According to HSE, UIrSn(10-10) [P-62m] (slab thickness = 6.3 Å) (remark: doubtful: it includes the strain energy of another functional's geometry) has a surface energy per unit area of 1.6 J m⁻².
According to LDA, Fe₇Co₂(10-10) [P-3m1] (slab thickness = 6.9 Å) (remark: doubtful: it includes the strain energy of another functional's geometry) has a surface energy per unit area of 3.8 J m⁻².
At the vdW-DF2 level, CoAsS(010) [Pmn2₁] (slab thickness = 18.1 Å) (remark: doubtful: it includes the strain energy of another functional's geometry) shows a surface energy per unit area of 1.2 J m⁻².
According to HSE, YBiO₄(010) [C2/c] (slab thickness = 5.5 Å) has a surface energy per unit area of 1.2 J m⁻².
According to GGA-PBEsol, TaAs₂(010) [C2/m] (slab thickness = 8.4 Å) has a surface energy per unit area of 1.9 J m⁻².
At the r²SCAN level, the (100) surface of CaRhBi [Pnma] (10.9 Å film) shows a surface energy per unit area of 0.8 J m⁻².
At the PBEsol+SOC level, TiMnCoGe(110) [F-43m] (slab thickness = 4.1 Å) (remark: doubtful) shows a surface energy per unit area of 2.2 J m⁻².
At the HISS level, V₈Au(100) [I4/mmm] (slab thickness = 13.3 Å) (remark: doubtful: it includes the strain energy of another functional's geometry) shows a surface energy per unit area of 2.9 J m⁻².
At the BEEF-vdW level, CsCO₃(11-20) [R-3c] (slab thickness = 11.9 Å) (remark: doubtful: it includes the strain energy of another functional's geometry) shows a surface energy per unit area of 0.2 J m⁻².
According to r²SCAN+SOC, Ca₂YZn₃(110) [P4/mmm] (slab thickness = 7.6 Å) (remark: doubtful: it includes the strain energy of another functional's geometry) has a surface energy per unit area of 0.9 J m⁻².
According to r²SCAN, Y₄Sc₃(110) [I4/mmm] (slab thickness = 12.1 Å) (remark: doubtful: it includes the strain energy of another functional's geometry) has a surface energy per unit area of 1.1 J m⁻².
At the HSE level, EuAl₂Ge₂(11-20) [P-3m1] (slab thickness = 4.2 Å) (remark: doubtful: it includes the strain energy of another functional's geometry) shows a surface energy per unit area of 0.9 J m⁻².
At the LDA level, BaV₂CoO₈(10-10) [P-3] (slab thickness = 13.4 Å) (remark: doubtful: it includes the strain energy of another functional's geometry) shows a surface energy per unit area of 0.5 J m⁻².
At the rigid-ion Morse (force field) level, orthorhombic CaZrO₃(001) (slab thickness = 11.1 Å) shows a surface energy per unit area of 2.0 J m⁻².
According to r²SCAN, the (100) surface of Hf3NiGe2 [Pnma] (10.6 Å film) has a surface energy per unit area of 1.9 J m⁻².
According to mBEEF, SrRu₂O₆(10-11) [P6₃/mcm] (slab thickness = 4.1 Å) (remark: doubtful: it includes the strain energy of another functional's geometry) has a surface energy per unit area of 0.6 J m⁻².
According to GGA-PBEsol, LaY₂ScO₆(010) [Cm] (slab thickness = 3.7 Å) has a surface energy per unit area of 1.0 J m⁻².
According to PET-OMat-S (machine-learned potential), the (100) surface of MoNi5 [Cmmm] (3.6 Å film) has a surface energy per unit area of 2.4 J m⁻².
According to GGA-PBEsol, PdPtAs₄(001) [P2₁/c] (slab thickness = 12.0 Å) has a surface energy per unit area of 1.1 J m⁻².
According to GGA-PBEsol, AuCu₄(110) [I4/m] (slab thickness = 12.4 Å) has a surface energy per unit area of 1.8 J m⁻². Experiment gives Cu0.8Au0.2 (alloy) a mean surface energy of 1.16 J/m² (1123 K).
According to r²SCAN, Y₆As₅Bi(010) [C2/m] (slab thickness = 12.4 Å) has a surface energy per unit area of 1.5 J m⁻².
At the r²SCAN+D3(BJ)-ATM level, the (010) surface of Zr2N2O [C2/m] (8.5 Å film) shows a surface energy per unit area of 1.4 J m⁻².
At the r²SCAN+SOC level, La₃In₂Ga(10-10) [P-3m1] (slab thickness = 18.8 Å) (remark: doubtful: it includes the strain energy of another functional's geometry) shows a surface energy per unit area of 0.9 J m⁻².
At the r²SCAN-L level, Sc₂Pd₃Al(10-10) [P-3m1] (slab thickness = 11.7 Å) (remark: doubtful: it includes the strain energy of another functional's geometry) shows a surface energy per unit area of 1.4 J m⁻².